Relaxed structures from a DFT study of the reaction SiH2Cl2 → SiH2Cl* + Cl* (dissociative adsorption) on bare wurtzite ZnO(10-10)

They can include metastable forms, forms that only their symmetry keeps from distorting, and reference structures, such as a clean host or a free molecule. Many lattices were held, and may come from another functional. Learned potentials proposed many of the starting structures, and made any amorphous part.

A slab (2 Cl, 2 H, 64 O, 1 Si and 64 Zn atoms), relaxed in r2SCAN+rVV10 with the first 64 atoms held:
133
Lattice="12.9027 0 0 0 10.3924 0 0 0 27.5" pbc="T T F"
O 1.611 1.972 6
O 4.837 1.972 6
O 8.062 1.972 6
O 11.288 1.972 6
O 1.611 7.168 6
O 4.837 7.168 6
O 8.062 7.168 6
O 11.288 7.168 6
Zn 1.607 0.163 6.344
Zn 4.833 0.163 6.344
Zn 8.059 0.163 6.344
Zn 11.284 0.163 6.344
Zn 1.607 5.359 6.344
Zn 4.833 5.359 6.344
Zn 8.059 5.359 6.344
Zn 11.284 5.359 6.344
Zn 3.224 2.578 6.815
Zn 6.45 2.578 6.815
Zn 9.675 2.578 6.815
Zn 12.901 2.578 6.815
Zn 3.224 7.774 6.815
Zn 6.45 7.774 6.815
Zn 9.675 7.774 6.815
Zn 12.901 7.774 6.815
O 3.22 4.541 6.964
O 6.446 4.541 6.964
O 9.671 4.541 6.964
O 12.897 4.541 6.964
O 3.22 9.737 6.964
O 6.446 9.737 6.964
O 9.671 9.737 6.964
O 12.897 9.737 6.964
O 0.003 1.941 8.765
O 3.228 1.941 8.765
O 6.454 1.941 8.765
O 9.68 1.941 8.765
O 0.003 7.137 8.765
O 3.228 7.137 8.765
O 6.454 7.137 8.765
O 9.68 7.137 8.765
Zn -0.001 5.179 8.878
Zn 3.225 5.179 8.878
Zn 6.45 5.179 8.878
Zn 9.676 5.179 8.878
Zn -0.001 10.376 8.878
Zn 3.225 10.376 8.878
Zn 6.45 10.376 8.878
Zn 9.676 10.376 8.878
Zn 1.616 2.556 9.675
Zn 4.841 2.556 9.675
Zn 8.067 2.556 9.675
Zn 11.293 2.556 9.675
Zn 1.616 7.752 9.675
Zn 4.841 7.752 9.675
Zn 8.067 7.752 9.675
Zn 11.293 7.752 9.675
O 1.612 4.53 9.758
O 4.838 4.53 9.758
O 8.064 4.53 9.758
O 11.289 4.53 9.758
O 1.612 9.726 9.758
O 4.838 9.726 9.758
O 8.064 9.726 9.758
O 11.289 9.726 9.758
O 11.296 1.923 11.544
O 1.615 1.925 11.565
O 4.845 1.939 11.568
O 8.077 1.926 11.566
Zn 1.646 5.186 11.617
Zn 4.843 5.158 11.648
Zn 8.04 5.186 11.618
Zn 11.295 5.18 11.622
O 4.845 7.139 11.578
O 1.596 7.161 11.578
O 8.092 7.161 11.577
O 11.296 7.15 11.563
Zn 1.617 10.342 11.647
Zn 8.076 10.343 11.646
Zn 4.844 10.352 11.65
Zn 11.297 10.352 11.626
Zn 3.224 2.583 12.453
Zn 6.468 2.583 12.453
Zn 9.703 2.567 12.457
Zn 12.89 2.566 12.454
O 0.019 4.528 12.469
O 9.666 4.528 12.469
Zn 3.221 7.774 12.471
Zn 6.469 7.775 12.472
Zn 9.717 7.782 12.518
Zn 12.874 7.781 12.52
O 3.228 4.549 12.567
O 6.457 4.548 12.568
O 3.228 9.737 12.568
O 6.462 9.738 12.566
O 9.705 9.756 12.595
O 12.889 9.756 12.594
Zn 0.144 5.115 14.347
Zn 9.547 5.115 14.348
O 3.243 1.93 14.365
O 6.457 1.928 14.364
O 9.757 2.011 14.371
O 12.849 2.011 14.367
O 0.011 7.114 14.377
O 9.684 7.114 14.376
O 3.203 7.154 14.396
O 6.492 7.155 14.396
Zn 0.012 0.036 14.465
Zn 9.686 0.036 14.467
Zn 3.231 5.181 14.526
Zn 6.461 5.182 14.525
Zn 3.234 10.353 14.52
Zn 6.461 10.352 14.518
Zn 1.615 2.698 15.006
Zn 8.086 2.696 15.005
Zn 4.851 2.766 14.986
Zn 4.847 7.932 14.997
Zn 1.571 7.976 15.032
Zn 8.126 7.978 15.032
O 11.297 4.803 15.17
Zn 11.305 2.876 15.275
O 1.635 4.52 15.343
O 8.055 4.517 15.341
O 4.846 4.577 15.337
O 4.848 9.749 15.338
O 1.586 9.802 15.339
O 8.109 9.804 15.339
Zn 11.299 6.881 15.47
O 11.301 9.966 15.539
Si 11.307 10.103 17.158
Cl 11.33 2.018 17.404
Cl 11.289 7.559 17.553
H 10.018 10.017 17.846
H 12.599 9.995 17.838

A slab (2 Cl, 2 H, 64 O, 1 Si and 64 Zn atoms), relaxed in r2SCAN+rVV10 with the first 64 atoms held:
133
Lattice="12.9027 0 0 0 10.3924 0 0 0 27.5" pbc="T T F"
O 1.611 1.972 6
O 4.837 1.972 6
O 8.062 1.972 6
O 11.288 1.972 6
O 1.611 7.168 6
O 4.837 7.168 6
O 8.062 7.168 6
O 11.288 7.168 6
Zn 1.607 0.163 6.344
Zn 4.833 0.163 6.344
Zn 8.059 0.163 6.344
Zn 11.284 0.163 6.344
Zn 1.607 5.359 6.344
Zn 4.833 5.359 6.344
Zn 8.059 5.359 6.344
Zn 11.284 5.359 6.344
Zn 3.224 2.578 6.815
Zn 6.45 2.578 6.815
Zn 9.676 2.578 6.815
Zn 12.901 2.578 6.815
Zn 3.224 7.774 6.815
Zn 6.45 7.774 6.815
Zn 9.676 7.774 6.815
Zn 12.901 7.774 6.815
O 3.22 4.541 6.964
O 6.446 4.541 6.964
O 9.672 4.541 6.964
O 12.897 4.541 6.964
O 3.22 9.737 6.964
O 6.446 9.737 6.964
O 9.672 9.737 6.964
O 12.897 9.737 6.964
O 0.003 1.941 8.765
O 3.228 1.941 8.765
O 6.454 1.941 8.765
O 9.68 1.941 8.765
O 0.003 7.137 8.765
O 3.228 7.137 8.765
O 6.454 7.137 8.765
O 9.68 7.137 8.765
Zn -0.001 5.179 8.878
Zn 3.225 5.179 8.878
Zn 6.45 5.179 8.878
Zn 9.676 5.179 8.878
Zn -0.001 10.376 8.878
Zn 3.225 10.376 8.878
Zn 6.45 10.376 8.878
Zn 9.676 10.376 8.878
Zn 1.616 2.556 9.675
Zn 4.841 2.556 9.675
Zn 8.067 2.556 9.675
Zn 11.293 2.556 9.675
Zn 1.616 7.752 9.675
Zn 4.841 7.752 9.675
Zn 8.067 7.752 9.675
Zn 11.293 7.752 9.675
O 1.612 4.53 9.758
O 4.838 4.53 9.758
O 8.064 4.53 9.758
O 11.289 4.53 9.758
O 1.612 9.726 9.758
O 4.838 9.726 9.758
O 8.064 9.726 9.758
O 11.289 9.726 9.758
O 11.29 7.131 11.55
O 1.602 1.932 11.571
O 4.84 1.93 11.568
O 8.078 1.929 11.563
O 11.293 1.938 11.553
Zn 1.631 5.162 11.637
Zn 4.84 5.157 11.644
Zn 8.049 5.171 11.634
Zn 11.3 5.155 11.639
O 1.616 7.141 11.56
O 4.839 7.137 11.573
O 8.079 7.15 11.574
Zn 8.075 10.348 11.644
Zn 1.621 10.353 11.642
Zn 11.287 10.37 11.621
Zn 4.841 10.344 11.653
Zn 12.891 7.776 12.448
Zn 3.221 2.575 12.458
Zn 6.463 2.573 12.452
Zn 9.695 2.596 12.458
Zn 12.885 2.58 12.48
O 0.016 4.535 12.524
O 9.668 4.555 12.521
Zn 3.219 7.772 12.473
Zn 6.457 7.778 12.458
Zn 9.707 7.766 12.479
O 3.232 4.537 12.561
O 6.451 4.537 12.557
O 3.222 9.735 12.576
O 6.465 9.74 12.573
O 9.704 9.736 12.584
O 12.884 9.748 12.567
O 9.712 1.94 14.334
O 0.008 7.154 14.311
O 3.215 1.925 14.374
O 6.468 1.934 14.372
O 12.856 1.928 14.383
O 3.215 7.137 14.392
O 6.458 7.134 14.376
O 9.7 7.169 14.384
Zn 0.045 10.369 14.44
Zn 0.036 5.166 14.452
Zn 3.231 5.162 14.514
Zn 6.449 5.159 14.51
Zn 9.651 5.163 14.452
Zn 3.216 10.349 14.536
Zn 6.469 10.361 14.529
Zn 9.646 10.39 14.456
Zn 1.585 2.734 14.991
Zn 4.839 2.739 14.986
Zn 8.099 2.742 14.99
Zn 4.837 7.943 14.999
Zn 8.069 7.94 15.012
Zn 1.588 7.917 15.06
Zn 11.28 2.758 15.238
O 11.295 4.631 15.229
O 1.616 4.549 15.319
O 4.841 4.553 15.331
O 8.068 4.559 15.317
Zn 11.315 7.514 15.341
O 4.847 9.758 15.337
O 1.585 9.75 15.359
O 8.1 9.758 15.362
O 11.294 9.746 15.52
Si 11.366 9.987 17.156
Cl 10.925 1.789 17.333
Cl 11.89 7.45 17.473
H 12.704 10.115 17.734
H 10.173 9.61 17.916

A slab (2 Cl, 2 H, 64 O, 1 Si and 64 Zn atoms), relaxed in r2SCAN+rVV10 with the first 64 atoms held:
133
Lattice="12.9027 0 0 0 10.3924 0 0 0 27.5" pbc="T T F"
O 1.611 1.972 6
O 4.837 1.972 6
O 8.062 1.972 6
O 11.288 1.972 6
O 1.611 7.168 6
O 4.837 7.168 6
O 8.062 7.168 6
O 11.288 7.168 6
Zn 1.607 0.163 6.344
Zn 4.833 0.163 6.344
Zn 8.059 0.163 6.344
Zn 11.284 0.163 6.344
Zn 1.607 5.359 6.344
Zn 4.833 5.359 6.344
Zn 8.059 5.359 6.344
Zn 11.284 5.359 6.344
Zn 3.224 2.578 6.815
Zn 6.45 2.578 6.815
Zn 9.675 2.578 6.815
Zn 12.901 2.578 6.815
Zn 3.224 7.774 6.815
Zn 6.45 7.774 6.815
Zn 9.675 7.774 6.815
Zn 12.901 7.774 6.815
O 3.22 4.541 6.964
O 6.446 4.541 6.964
O 9.671 4.541 6.964
O 12.897 4.541 6.964
O 3.22 9.737 6.964
O 6.446 9.737 6.964
O 9.671 9.737 6.964
O 12.897 9.737 6.964
O 0.003 1.941 8.765
O 3.228 1.941 8.765
O 6.454 1.941 8.765
O 9.68 1.941 8.765
O 0.003 7.137 8.765
O 3.228 7.137 8.765
O 6.454 7.137 8.765
O 9.68 7.137 8.765
Zn -0.001 5.179 8.878
Zn 3.225 5.179 8.878
Zn 6.45 5.179 8.878
Zn 9.676 5.179 8.878
Zn -0.001 10.376 8.878
Zn 3.225 10.376 8.878
Zn 6.45 10.376 8.878
Zn 9.676 10.376 8.878
Zn 1.616 2.556 9.675
Zn 4.841 2.556 9.675
Zn 8.067 2.556 9.675
Zn 11.293 2.556 9.675
Zn 1.616 7.752 9.675
Zn 4.841 7.752 9.675
Zn 8.067 7.752 9.675
Zn 11.293 7.752 9.675
O 1.612 4.53 9.758
O 4.838 4.53 9.758
O 8.064 4.53 9.758
O 11.289 4.53 9.758
O 1.612 9.726 9.758
O 4.838 9.726 9.758
O 8.064 9.726 9.758
O 11.289 9.726 9.758
O 8.071 1.923 11.544
O 1.622 1.94 11.568
O 4.852 1.925 11.566
O 11.295 1.927 11.565
Zn 1.62 5.157 11.648
Zn 4.815 5.185 11.617
Zn 8.068 5.18 11.623
Zn 11.325 5.187 11.616
O 1.619 7.138 11.577
O 4.866 7.159 11.576
O 8.07 7.151 11.563
O 11.273 7.161 11.578
Zn 4.85 10.342 11.646
Zn 11.293 10.343 11.646
Zn 1.622 10.352 11.65
Zn 8.071 10.352 11.627
Zn 9.667 2.569 12.45
Zn 0.002 2.584 12.456
Zn 3.243 2.583 12.455
Zn 6.478 2.562 12.461
O 6.441 4.524 12.469
O 9.697 4.53 12.467
Zn 3.242 7.773 12.472
Zn 6.489 7.783 12.516
Zn 9.648 7.782 12.519
Zn 12.899 7.775 12.47
O 0.004 4.55 12.568
O 3.233 4.548 12.569
O 0.004 9.738 12.566
O 3.238 9.736 12.567
O 6.479 9.757 12.595
O 9.664 9.756 12.594
Zn 6.321 5.115 14.348
Zn 9.822 5.115 14.346
O 0.019 1.931 14.368
O 3.232 1.928 14.367
O 6.532 2.01 14.375
O 9.624 2.012 14.362
O 6.456 7.113 14.371
O 9.691 7.117 14.379
O 3.265 7.154 14.397
O 12.883 7.154 14.395
Zn 6.462 0.034 14.468
Zn 9.693 0.039 14.465
Zn 0.005 5.181 14.527
Zn 3.234 5.181 14.527
Zn 0.012 10.355 14.518
Zn 3.238 10.352 14.52
Zn 4.861 2.697 15.008
Zn 11.291 2.697 15.006
Zn 1.627 2.764 14.993
Zn 1.622 7.933 15.001
Zn 4.899 7.974 15.033
Zn 11.253 7.981 15.027
O 8.072 4.805 15.167
Zn 8.082 2.878 15.273
O 4.829 4.519 15.342
O 11.312 4.519 15.342
O 1.619 4.576 15.34
O 1.624 9.75 15.338
O 4.886 9.801 15.339
O 11.266 9.805 15.34
Zn 8.074 6.886 15.463
O 8.078 9.962 15.536
Si 8.072 10.099 17.155
Cl 8.13 2.016 17.4
Cl 8 7.56 17.547
H 6.777 10.038 17.834
H 9.357 9.972 17.847

A slab (2 Cl, 2 H, 64 O, 1 Si and 64 Zn atoms), relaxed in r2SCAN+rVV10 with the first 64 atoms held:
133
Lattice="12.9027 0 0 0 10.3924 0 0 0 27.5" pbc="T T F"
O 1.611 1.972 6
O 4.837 1.972 6
O 8.062 1.972 6
O 11.288 1.972 6
O 1.611 7.168 6
O 4.837 7.168 6
O 8.062 7.168 6
O 11.288 7.168 6
Zn 1.607 0.163 6.344
Zn 4.833 0.163 6.344
Zn 8.059 0.163 6.344
Zn 11.284 0.163 6.344
Zn 1.607 5.359 6.344
Zn 4.833 5.359 6.344
Zn 8.059 5.359 6.344
Zn 11.284 5.359 6.344
Zn 3.224 2.578 6.815
Zn 6.45 2.578 6.815
Zn 9.675 2.578 6.815
Zn 12.901 2.578 6.815
Zn 3.224 7.774 6.815
Zn 6.45 7.774 6.815
Zn 9.675 7.774 6.815
Zn 12.901 7.774 6.815
O 3.22 4.541 6.964
O 6.446 4.541 6.964
O 9.671 4.541 6.964
O 12.897 4.541 6.964
O 3.22 9.737 6.964
O 6.446 9.737 6.964
O 9.671 9.737 6.964
O 12.897 9.737 6.964
O 0.003 1.941 8.765
O 3.228 1.941 8.765
O 6.454 1.941 8.765
O 9.68 1.941 8.765
O 0.003 7.137 8.765
O 3.228 7.137 8.765
O 6.454 7.137 8.765
O 9.68 7.137 8.765
Zn -0.001 5.179 8.878
Zn 3.225 5.179 8.878
Zn 6.45 5.179 8.878
Zn 9.676 5.179 8.878
Zn -0.001 10.376 8.878
Zn 3.225 10.376 8.878
Zn 6.45 10.376 8.878
Zn 9.676 10.376 8.878
Zn 1.616 2.556 9.675
Zn 4.841 2.556 9.675
Zn 8.067 2.556 9.675
Zn 11.293 2.556 9.675
Zn 1.616 7.752 9.675
Zn 4.841 7.752 9.675
Zn 8.067 7.752 9.675
Zn 11.293 7.752 9.675
O 1.612 4.53 9.758
O 4.838 4.53 9.758
O 8.064 4.53 9.758
O 11.289 4.53 9.758
O 1.612 9.726 9.758
O 4.838 9.726 9.758
O 8.064 9.726 9.758
O 11.289 9.726 9.758
O 8.049 7.128 11.544
O 11.315 7.13 11.543
O 1.609 1.933 11.568
O 4.849 1.927 11.562
O 8.078 1.935 11.569
O 11.314 1.951 11.563
Zn 1.63 5.18 11.638
Zn 4.855 5.172 11.645
Zn 8.06 5.157 11.643
Zn 11.288 5.161 11.64
O 1.6 7.16 11.597
O 4.868 7.151 11.593
Zn 1.623 10.347 11.638
Zn 8.039 10.354 11.627
Zn 11.317 10.381 11.604
Zn 4.847 10.337 11.652
Zn 3.236 2.582 12.44
Zn 9.68 7.77 12.405
Zn 0.008 2.625 12.459
Zn 6.46 2.581 12.456
Zn 9.699 2.583 12.459
O 9.678 4.53 12.534
Zn 12.869 7.744 12.531
Zn 3.24 7.78 12.468
Zn 6.498 7.758 12.544
O 9.703 9.746 12.487
O 3.235 4.546 12.553
O 6.454 4.542 12.572
O 0.013 4.582 12.563
O 3.222 9.744 12.571
O 6.458 9.726 12.568
O 12.89 9.722 12.558
O 9.693 7.163 14.228
Zn 9.552 10.33 14.328
O 0.001 1.941 14.355
O 3.229 1.944 14.362
O 6.469 1.906 14.36
O 9.722 1.895 14.363
O 3.232 7.151 14.394
Zn 0.083 10.382 14.397
Zn 3.243 5.176 14.505
Zn 6.478 5.187 14.53
Zn 9.666 5.207 14.465
Zn 12.894 5.207 14.508
O 6.546 7.16 14.475
O 12.82 7.215 14.49
Zn 6.466 10.316 14.529
Zn 3.233 10.365 14.524
Zn 4.866 2.749 14.97
Zn 8.093 2.726 14.962
Zn 1.619 2.783 14.966
Zn 1.613 7.935 15.037
Zn 4.884 7.927 15.018
Zn 11.301 2.742 15.124
O 8.091 4.531 15.309
O 1.61 4.595 15.313
O 4.852 4.562 15.321
O 11.28 4.58 15.291
Zn 8.204 7.836 15.347
O 4.834 9.75 15.343
O 8.088 9.731 15.327
O 1.598 9.766 15.343
Zn 11.171 7.669 15.39
O 11.277 9.804 15.44
H 11.488 1.597 16.723
Si 11.138 0.129 16.912
Cl 9.773 7.402 17.186
H 9.79 0.069 17.485
Cl 12.536 9.801 18.195

A slab (2 Cl, 2 H, 64 O, 1 Si and 64 Zn atoms), relaxed in r2SCAN+rVV10 with the first 64 atoms held:
133
Lattice="12.9027 0 0 0 10.3924 0 0 0 27.5" pbc="T T F"
O 1.611 1.972 6
O 4.837 1.972 6
O 8.062 1.972 6
O 11.288 1.972 6
O 1.611 7.168 6
O 4.837 7.168 6
O 8.062 7.168 6
O 11.288 7.168 6
Zn 1.607 0.163 6.344
Zn 4.833 0.163 6.344
Zn 8.059 0.163 6.344
Zn 11.284 0.163 6.344
Zn 1.607 5.359 6.344
Zn 4.833 5.359 6.344
Zn 8.059 5.359 6.344
Zn 11.284 5.359 6.344
Zn 3.224 2.578 6.815
Zn 6.45 2.578 6.815
Zn 9.675 2.578 6.815
Zn 12.901 2.578 6.815
Zn 3.224 7.774 6.815
Zn 6.45 7.774 6.815
Zn 9.675 7.774 6.815
Zn 12.901 7.774 6.815
O 3.22 4.541 6.964
O 6.446 4.541 6.964
O 9.671 4.541 6.964
O 12.897 4.541 6.964
O 3.22 9.737 6.964
O 6.446 9.737 6.964
O 9.671 9.737 6.964
O 12.897 9.737 6.964
O 0.003 1.941 8.765
O 3.228 1.941 8.765
O 6.454 1.941 8.765
O 9.68 1.941 8.765
O 0.003 7.137 8.765
O 3.228 7.137 8.765
O 6.454 7.137 8.765
O 9.68 7.137 8.765
Zn -0.001 5.179 8.878
Zn 3.225 5.179 8.878
Zn 6.45 5.179 8.878
Zn 9.676 5.179 8.878
Zn -0.001 10.376 8.878
Zn 3.225 10.376 8.878
Zn 6.45 10.376 8.878
Zn 9.676 10.376 8.878
Zn 1.616 2.556 9.675
Zn 4.841 2.556 9.675
Zn 8.067 2.556 9.675
Zn 11.293 2.556 9.675
Zn 1.616 7.752 9.675
Zn 4.841 7.752 9.675
Zn 8.067 7.752 9.675
Zn 11.293 7.752 9.675
O 1.612 4.53 9.758
O 4.838 4.53 9.758
O 8.064 4.53 9.758
O 11.289 4.53 9.758
O 1.612 9.726 9.758
O 4.838 9.726 9.758
O 8.064 9.726 9.758
O 11.289 9.726 9.758
O 8.048 7.126 11.541
O 11.313 7.132 11.544
O 1.614 1.928 11.563
O 4.848 1.925 11.565
O 8.078 1.932 11.571
O 11.306 1.944 11.554
Zn 1.635 5.18 11.634
Zn 4.853 5.166 11.646
Zn 8.057 5.153 11.641
Zn 11.283 5.16 11.639
O 4.866 7.146 11.591
O 1.603 7.16 11.593
Zn 1.616 10.344 11.644
Zn 8.042 10.352 11.634
Zn 11.316 10.375 11.61
Zn 4.842 10.335 11.656
Zn 0.003 2.613 12.443
Zn 3.233 2.577 12.447
Zn 9.676 7.782 12.393
Zn 6.461 2.576 12.459
Zn 9.702 2.567 12.471
O 9.674 4.517 12.523
O 0.015 4.571 12.537
Zn 3.242 7.778 12.466
Zn 6.495 7.754 12.538
Zn 12.872 7.756 12.516
O 9.703 9.755 12.514
O 3.235 4.542 12.555
O 6.453 4.539 12.573
O 3.217 9.741 12.583
O 6.456 9.722 12.571
O 12.886 9.729 12.583
O 9.671 7.148 14.209
O 12.883 1.942 14.325
O 3.224 1.934 14.369
O 6.469 1.9 14.365
O 9.742 1.903 14.383
Zn 9.646 5.185 14.445
O 3.237 7.141 14.391
Zn 9.587 10.338 14.373
Zn 0.045 10.389 14.44
Zn 0.023 5.185 14.47
Zn 3.243 5.163 14.51
Zn 6.475 5.176 14.53
O 6.541 7.15 14.468
O 12.854 7.196 14.46
Zn 6.467 10.312 14.533
Zn 3.218 10.359 14.542
Zn 4.861 2.74 14.973
Zn 8.097 2.709 14.971
Zn 1.597 2.75 14.972
Zn 1.626 7.944 15.021
Zn 4.885 7.924 15.013
Zn 11.309 2.777 15.16
O 8.085 4.518 15.315
O 1.615 4.567 15.314
O 4.853 4.553 15.327
O 11.287 4.635 15.258
Zn 11.19 7.552 15.335
Zn 8.2 7.841 15.31
O 4.831 9.744 15.346
O 8.094 9.729 15.335
O 1.576 9.765 15.372
O 11.274 9.747 15.494
Si 11.108 10.136 17.083
Cl 9.827 7.354 17.17
Cl 11.839 1.739 17.335
H 9.719 10.295 17.518
H 12.016 9.372 17.951

A slab (2 Cl, 2 H, 64 O, 1 Si and 64 Zn atoms), relaxed in r2SCAN+rVV10 with the first 64 atoms held:
133
Lattice="12.9027 0 0 0 10.3924 0 0 0 27.5" pbc="T T F"
O 1.611 1.972 6
O 4.837 1.972 6
O 8.062 1.972 6
O 11.288 1.972 6
O 1.611 7.168 6
O 4.837 7.168 6
O 8.062 7.168 6
O 11.288 7.168 6
Zn 1.607 0.163 6.344
Zn 4.833 0.163 6.344
Zn 8.059 0.163 6.344
Zn 11.284 0.163 6.344
Zn 1.607 5.359 6.344
Zn 4.833 5.359 6.344
Zn 8.059 5.359 6.344
Zn 11.284 5.359 6.344
Zn 3.224 2.578 6.815
Zn 6.45 2.578 6.815
Zn 9.676 2.578 6.815
Zn 12.901 2.578 6.815
Zn 3.224 7.774 6.815
Zn 6.45 7.774 6.815
Zn 9.676 7.774 6.815
Zn 12.901 7.774 6.815
O 3.22 4.541 6.964
O 6.446 4.541 6.964
O 9.672 4.541 6.964
O 12.897 4.541 6.964
O 3.22 9.737 6.964
O 6.446 9.737 6.964
O 9.672 9.737 6.964
O 12.897 9.737 6.964
O 0.003 1.941 8.765
O 3.228 1.941 8.765
O 6.454 1.941 8.765
O 9.68 1.941 8.765
O 0.003 7.137 8.765
O 3.228 7.137 8.765
O 6.454 7.137 8.765
O 9.68 7.137 8.765
Zn -0.001 5.179 8.878
Zn 3.225 5.179 8.878
Zn 6.45 5.179 8.878
Zn 9.676 5.179 8.878
Zn -0.001 10.376 8.878
Zn 3.225 10.376 8.878
Zn 6.45 10.376 8.878
Zn 9.676 10.376 8.878
Zn 1.616 2.556 9.675
Zn 4.841 2.556 9.675
Zn 8.067 2.556 9.675
Zn 11.293 2.556 9.675
Zn 1.616 7.752 9.675
Zn 4.841 7.752 9.675
Zn 8.067 7.752 9.675
Zn 11.293 7.752 9.675
O 1.612 4.53 9.758
O 4.838 4.53 9.758
O 8.064 4.53 9.758
O 11.289 4.53 9.758
O 1.612 9.726 9.758
O 4.838 9.726 9.758
O 8.064 9.726 9.758
O 11.289 9.726 9.758
O 1.637 7.127 11.542
O 11.278 7.133 11.544
O 1.608 1.934 11.572
O 4.839 1.926 11.565
O 8.074 1.929 11.563
O 11.284 1.943 11.554
Zn 1.627 5.155 11.641
Zn 4.829 5.167 11.646
Zn 8.047 5.179 11.635
Zn 11.304 5.161 11.639
O 4.818 7.147 11.59
O 8.08 7.159 11.591
Zn 8.074 10.346 11.643
Zn 1.64 10.353 11.635
Zn 11.272 10.375 11.612
Zn 4.843 10.337 11.655
Zn 6.456 2.577 12.448
Zn 9.686 2.615 12.443
Zn 0.01 7.783 12.398
Zn 3.226 2.578 12.461
Zn 12.886 2.568 12.472
O 0.01 4.518 12.524
O 9.668 4.574 12.538
Zn 3.19 7.757 12.538
Zn 6.442 7.779 12.465
Zn 9.714 7.754 12.511
O 12.883 9.756 12.519
O 3.23 4.54 12.574
O 6.448 4.541 12.554
O 3.228 9.725 12.571
O 6.47 9.742 12.578
O 9.702 9.727 12.583
O 0.014 7.146 14.212
O 9.704 1.941 14.323
O 3.216 1.904 14.367
O 6.462 1.935 14.369
O 12.846 1.906 14.387
Zn 0.034 5.184 14.446
O 6.449 7.142 14.389
Zn 0.095 10.342 14.378
Zn 9.636 10.389 14.439
Zn 3.208 5.179 14.533
Zn 6.442 5.164 14.508
Zn 9.663 5.185 14.473
O 3.144 7.154 14.469
O 9.736 7.196 14.457
Zn 3.217 10.315 14.532
Zn 6.469 10.36 14.534
Zn 1.588 2.712 14.977
Zn 4.826 2.741 14.975
Zn 8.089 2.752 14.972
Zn 4.801 7.926 15.014
Zn 8.061 7.942 15.02
Zn 11.276 2.772 15.166
O 1.598 4.523 15.318
O 4.833 4.555 15.325
O 8.069 4.568 15.315
O 11.299 4.631 15.262
Zn 11.397 7.558 15.334
Zn 1.484 7.844 15.31
O 1.591 9.733 15.336
O 4.855 9.747 15.339
O 8.107 9.764 15.371
O 11.311 9.75 15.497
Si 11.469 10.136 17.087
Cl 12.753 7.369 17.175
Cl 10.724 1.736 17.335
H 12.855 10.306 17.528
H 10.561 9.368 17.95
